Simulation summary

Compound	System	Functional	Bond length d(Cu–N) to the ligand's ring donor atom [Å]	Shortest Cu–OH2 bond length [Å]	Cu–H2O bond length (max) [Å]
[Cu(C$_{5}$H$_{5}$N)(H$_{2}$O)$_{4}$]²⁺ complex in water	square pyramidal, doublet, ligand bound by 1 ring N; ligand, in any protonation state: pyridine	B3LYP-D4/C-PCM with no outer waters	1.977	2.024	2.235